Simulation summary

Ti-site Ag at the (011) twin boundary in the C54 phase of TiSi2 (one impurity atom per 1.13 nm², a being the shortest cell edge and c the longest) was studied in RPBE (remark: not checked against measurements), where its min E_seg vs. substitutional solute in bulk TiSi2 (E_seg < 0: segregation favored) equals -0.49 eV.